Calculated properties

| Crystal | Functional | Remark | Result |
|---|---|---|---|
| *CH$_{2}$C(CH$_{2}$)CH$_{2}$O → *CH$_{2}$C(CH$_{2}$)CHO + *H over Ru(10-11) | harmonic transition-state theory on RPBE//rev-vdW-DF2 | the saddle is mainly another motion than the bond's breaking | log10 of the forward rate constant in s⁻¹ (200 °C) 9.5; log10 of the forward rate constant in s⁻¹ (300 °C) 10.1; log10 of the forward rate constant in s⁻¹ (400 °C) 10.5; log10 of the backward rate constant in s⁻¹ (300 °C, per site at unit coverages) 4.7 |
| the reaction MoO2(C2H5)I* + H* → MoO2I* + C2H6* on Mo(110) | harmonic transition-state theory on optB88-vdW//rev-vdW-DF2 | the same calculation in rev-vdW-DF2 missed its lab check on barriers; only an estimate, as no saddle converged | log10 of the forward rate constant in s⁻¹ (200 °C, per site at unit coverages) 4.5; log10 of the forward rate constant in s⁻¹ (300 °C, per site at unit coverages) 6.4; log10 of the forward rate constant in s⁻¹ (400 °C, per site at unit coverages) 7.8 |